Computed values

Within r2SCAN+U, AlCr2LiO8V2 [No. 44] is found to have a maximum local moment m_max of 2.35 μ_B, a magnetization of 0.17 T and a magnetic energy difference ΔE = E_other − EFM (lowest-energy other order) of -60 meV per magnetic atom.
AsClLi6O5 [No. 216] was studied in HSE06, where its computed Eg (direct) equals 5.87 eV.
Al2SiZr3 [No. 62] was studied in r2SCAN, where its magnetization M equals 0.00 Bohr magnetons per atom.
Within r2SCAN, Li4Mg4Sr(211) surface [No. 139] is found to have a work function of 3.02 eV.
Ag2HgS4Si [No. 121] was studied in r2SCAN, where its magnetization M equals 0.00 Bohr magnetons per atom.
Ba4CrNi3O28P8 [No. 1] was studied in r2SCAN+U (remark: the magnetic order is undecided), where its maximum local moment m_max equals 3.05 μ_B, its magnetization equals 0.12 T and its magnetic energy difference ΔE = E_other − EFM (lowest-energy other order) equals -2 meV per magnetic atom.
Br2C3ScZr3 [No. 10] was studied in r2SCAN, where its V/N equals 17.1 Å³ per atom.
AlGeO5V [No. 62] was studied in r2SCAN, where its ΔHf equals -2.51 eV per atom.
Within r2SCAN, Sc2Ti4GeO13 [Cm] is found to have a shear modulus of 71 GPa and a Young's modulus E of 190 GPa.
BCW3 [No. 63] was studied in r2SCAN, where its calculated density equals 16.40 g/cm^3, its E_coh per atom equals 7.69 eV per atom and its N(EF) equals 0.373 per eV per atom.
AsZr3 [No. 129] was studied in r2SCAN, where its calculated density equals 6.50 g/cm^3, its energy relative to competing phases equals 303 meV/atom, its E_coh per atom equals 5.52 eV per atom and its N(EF) equals 1.04 per eV per atom.
C2MgN3Ti4 [No. 166] was studied in r2SCAN, where its shear modulus equals 193 GPa and its Young's modulus E equals 460 GPa.